Simulation summary

We ran rMS-RPBEl on CsAu3S2 (space group P-3m1, #164) and found that its calculated band gap is 2.8 eV.
We ran r2SCAN+rVV10 on RuNO2F6 (space group Cmmm) (at 3 GPa) and found that its calculated band gap is 1.8 eV.
We ran DFT-PBEsol on Ba3S2Se (space group P-3m1) (on the lattice of Pb3S2Se) and found that its calculated band gap is 1.4 eV.
We ran AM05 on MgScZr2C (space group P4/mmm, #123) and found that its calculated band gap is 0.0 eV.
When PbF2 (space group Fm-3m) is calculated with MN15-L, the calculated band gap is 4.4 eV. As measured, PbF2 (Fm-3m) has a band gap of 5.0 eV (CaF2 type, approximate).
When TiRuAl2 (space group F-43m) (+1.2% biaxial strain in the (001) plane) is calculated with DFT-HSE06, the calculated band gap is 0.9 eV.
When VGeP (space group I4mm, #107) is calculated with SCAN, the calculated band gap is 0.0 eV.
We ran HISS on Sc3LiAl2 (space group P4/mmm, #123) and found that its calculated band gap is 0.0 eV.